Calculated properties

formula; symmetry; system; theory; remark; result
interstitial H near the interface of amorphous HfO2 on amorphous InGa3Zn2O8; -; 0.6 Å into the amorphous InGa3Zn2O8 from interface 2, bonded to 1 O at charge +1, bonded to 1 Ga + 1 Hf at charge -1; r2SCAN; "one site in one model; a metastable level in HSE06; the glass itself may hold the carrier; the same calculation in HSE06 missed its lab check"; 0/-1 CTL referenced to the VBM of amorphous InGa3Zn2O8 0.37 eV
COH* → OH* + C* on Ni/Si-terminated NiSi(111); -; -; harmonic transition-state theory on rev-vdW-DF2; "this method missed its lab check on barriers; the surface itself rearranges"; lg(k_rev/s⁻¹) at 300 °C, site-normalised, unit coverages -3.2
adsorbate-free AlN(11-20); -; neutral Si atom on Al's site, in-plane supercell area of 1.07 nm²; rev-vdW-DF2//r²SCAN+rVV10; "r2SCAN+rVV10 missed its lab check; the reference has a trapped carrier, so it depends on that one's depth"; "segregation energy from the fifth atomic layer to the top atomic layer (negative if favourable) -1.33 eV; segregation energy from the fifth atomic layer to the second atomic layer (negative if favourable) -0.74 eV; segregation energy from the fifth atomic layer to the third atomic layer (negative if favourable) -0.44 eV"
reaction RhH(CO)4(g) + 9/4 O2(g) → Rh(s) + 4 CO2(g) + 1/2 H2O(g); -; -; rev-vdW-DF2; this method missed its lab check, putting depositions too far uphill; "E_elec(products) − E_elec(reactants) -11.70 eV; reaction free energy at 200 °C with each gas at 1 bar -11.83 eV; reaction free energy at 300 °C with each gas at 1 bar -11.89 eV; reaction free energy at 400 °C with each gas at 1 bar -11.95 eV"
SiClI(ads) on TiSi(210) (Si-term., b < c < a); -; -; r²SCAN+rVV10//rev-vdW-DF2; the same calculation in rev-vdW-DF2 missed its lab check; E_f (vs. HCl(g), SiH4(g), HI(g), H2(g)) -2.75 eV
OH-terminated amorphous SiO2 (4.1 OH nm⁻²); -; "MoCl5 adsorbed on a full inhibitor layer of (3-aminopropyl)triethoxysilane (bound by APTES + H* → SiC7H18NO2* + C2H6O; 1.4 per nm²), A = 1.45 nm² per cell"; transition-state theory on r²SCAN+rVV10; "not checked against measurements; one patch of a glass that a learned potential made; the slab has a lower form; with estimated vibrations"; "Arrhenius activation energy Ea,des for desorption of the intact molecule, T = 400 °C 0.51 eV; log10(ν_des / s⁻¹) for desorption of the intact molecule at 400 °C 16.5; log10 of the molecular desorption rate constant in s⁻¹ at 250 °C 11.6; log10 of the molecular desorption rate constant in s⁻¹ at 400 °C 12.7"
oxidation of the Si-Si bond in the silicon cluster model SiH(SiH3)(OH)-SiH3 by H2O2 in aqueous solution; -; oxidation by a one-step mechanism, 1 mol dm⁻³ etchant, 3 explicit water molecules added; PBE0-D3(BJ)/SMD//B3LYP-D4; "this method missed its lab check; the change with temperature is unreliable; a lower path may exist"; log10 of the reaction rate per bond in 1/s from the Eyring equation at 80 °C with 1 M etchant -2.8
amorphous In-Ga-Zn oxide (In:Ga:Zn = 10:1:1); -; "O atom (bonded to 4 In; 3.25 Å from the defect) at an O vacancy holding one H (charge -1; as H on metal; the missing O was bonded to 4 In; nearest metals In at 1.7 Å, In at 1.9 Å, In at 2.2 Å, In at 3.1 Å and In at 3.7 Å)"; HSE06 on r²SCAN geometries; "such values missed their lab check; a learned potential made the glass; it may ionize in a larger cell; metals trap two of the electrons, and in HSE06 such forms are almost never as stable as charge +1"; ¹⁷O quadrupole coupling constant (C_Q) -2.07 MHz
amorphous InGaZnO4 (cooled at 270 K/ps); -; "O atom (neighbours In at 2.12 Å (which has 4 O), In at 2.18 Å (5 O), In at 2.27 Å (5 O); 2.49 Å from the defect) with the most spin in its sphere at an O vacancy (charge +1; the missing O was bonded to 3 In and 1 Ga; nearest metals In at 1.5 Å, In at 2.1 Å, In at 2.4 Å, Ga at 2.8 Å and In at 3.6 Å)"; r2SCAN; "a learned potential made the glass; this form is never the stable one in HSE06"; "s-channel spin population in the atom's projector augmented-wave sphere 0.011 electrons; p component of the local spin magnetization in the PAW sphere 0.150 electrons"
Si2N2O (amorphous); -; reaction Si-O + HF → Si-F + H-O of one molecule with one Si-O bond, arithmetic mean across 3 typical bonds; rev-vdW-DF2 on r²SCAN+rVV10 geometries; "the same calculation in r2SCAN+rVV10 missed its lab check on reaction energies; a learned potential made the glass; at some sites the attacked bond doesn't fully break"; reaction energy ΔE referenced to the isolated molecule and the bare glass, negative if favorable 1.06 eV
hcp Cd; P6_3/mmc; r2SCAN lattice parameters and atomic positions; LAK + Boltzmann transport with a constant mean free path; "the same calculation in r2SCAN missed its lab check; the mean Hall coefficient's sign depends on the scattering that is assumed"; "ordinary low-field Hall coefficient RH for B ∥ a at 295 K (negative for electrons) -0.154 ×10⁻¹⁰ m³/C; weak-field ordinary Hall constant at 295 K for a c-axis field (positive if hole-like) 4.79 ×10⁻¹⁰ m³/C; direction-averaged initial slope dρ_H/dB of the ordinary Hall resistivity at 295 K (negative if electron-like) 1.50 ×10⁻¹⁰ m³/C"
polar orthorhombic ZrO2 (space group 29) with cation-site Gd at 6.25% and compensating O vacancies on 1.56% of the O sublattice; -; one Zr30Gd2O63 quasi-random supercell as a single-domain (001) film, equibiaxial strain of +1%, Voigt axes set with 1 on the long axis and 3 on the polarization vector counted from the fluorite structure; r2SCAN; not checked against measurements; "elastic stiffness coefficient c44 (Voigt notation) 73 GPa; elastic stiffness coefficient c55 (Voigt notation) 65 GPa; elastic stiffness coefficient c66 (Voigt notation) 96 GPa"
MeNH2 adsorbed on bare CoSi2(111), ending in a Si-Co-Si trilayer; -; coverage 0.91 per nm², intact; rev-vdW-DF2; not checked against measurements; adsorption energy, negative when adsorption is favourable -1.26 eV
interstitial H near the interface of pseudomorphic Al0.25Ga0.75As on GaAs(001); -; 5.6 Å into the Al0.25Ga0.75As from interface 1, bonded to 1 As + 1 Ga at charge +1, bonded to 1 Al at charge -1; HSE06; "one site in one model; this method missed its lab check"; "trap energy ET − EV for the +1/-1 transition, with respect to the GaAs valence band 0.68 eV; E_CBM(GaAs) − ε(+1/-1) 0.57 eV; trap energy ET − EV for the +1/-1 transition, with respect to the Al0.25Ga0.75As valence band 0.81 eV; E_CBM(Al0.25Ga0.75As) − ε(+1/-1) 0.76 eV"
perovskite compound SrHfO3; -; (110) film, 0% epitaxial strain, P-1 structure, pseudocubic cell with a ≤ b; PBEsol on r²SCAN+rVV10 geometries; this method missed its lab check; "electronic contribution to the permittivity along a 4.42; high-frequency dielectric constant along b 4.45; optical permittivity ε∞ along c 4.44"
the reaction CH2C* → CH2* + C* on Al/Ir-terminated IrAl(110); -; -; rev-vdW-DF2; this method missed its lab check; barrier height from the adsorbed reactant to the transition state 2.06 eV